Computed values

When the band of the umbrella of CH3 bonded to N (2 modes per cell) at the reacting site after the step O-H* + O-Hf(C5H5)(NMe2)2* → (O)2Hf(C5H5)(NMe2)* + HNMe2 (earlier: HfCp(NMe2)3 binds at O-H and loses NMe2 as HNMe2) on amorphous SiO2 with 4.1 OH per nm² (1.5 nm² cell) is calculated with DFT-PBEsol (remark: not checked against measurements; one small patch, and a learned potential made the glass; the product may have lower forms; rough, from few k-points), the infrared intensity (per cell, summed over both in-plane directions) is 3.1 km/mol.